{"compound": "rhombohedral Zr2AlC (zirconium aluminum carbide)", "space_group": "R3m", "method": "r²SCAN", "density of states within about 0.2 eV of the Fermi energy [states/eV per atom]": 0.303, "mean Fermi velocity ⟨v_F⟩ [10⁵ m/s]": 5.240}
{"compound": "orthorhombic Mo3Al5 intermetallic", "space_group": "Fmm2", "method": "HSEsol", "density of states within about 0.2 eV of the Fermi energy [states/eV per atom]": 0.508}